DFT results

| Crystal | Space group | Case | Functional | Remark | Enthalpy relative to the CsCl type structure [meV/atom] |
|---|---|---|---|---|---|
| Ti-Ni compound TiNi | Pmma, no. 51 | pressure: 9 GPa | DFT-PBE | doubtful: it includes the strain energy of another functional's geometry | -32.07 |
| FePd | R-3m | at 1.5 GPa | CHGNet 0.3.0 (machine-learned potential) | - | 25.15 |